Computed values

According to r2SCAN, an O atom (bonded to 1 Ga and 2 Zn at 1.82 to 1.99 Å) in low-density amorphous InGaZnO4 (5.24 g/cm³) (melt-quench model no. 5, without defects) (remark: such values missed their lab check; a learned potential made the glass) has a ¹⁷O QCC (C_Q) of 4.59 MHz and an electric field gradient asymmetry parameter of 0.44.
At the LAK on r2SCAN geometries level, an O atom (bonded to 2 In and 1 Ga; 3.04 Å from the defect) at interstitial H (charge -1; as H on metal; nearest metals In at 1.9 Å, In at 2.1 Å, In at 3.0 Å, Zn at 3.3 Å and Ga at 3.6 Å) in non-crystalline In–Ga–Zn oxide with [In]:[Ga]:[Zn] = 4:2:3 (remark: such values missed their lab check; a learned potential made the glass; usually not the lowest form at this charge; the sign means little, as η is near 1) shows a ¹⁷O QCC (C_Q) of 5.09 MHz.